rev-vdW-DF2 gives SiHCl2 adsorbed on Ru/Si-terminated CsCl-type RuSi(110) precovered with 3.1 PF3 per nm² (0.97 nm² cell) a d_min(Cl–Ru), adsorbate Cl to surface Ru of 2.61 Å, a d_min(Si–Ru), adsorbate Si to surface Ru of 2.37 Å, a longest Cl-Si bond length in the adsorbate of 2.21 Å and a Si–H bond length in the adsorbate of 1.49 Å.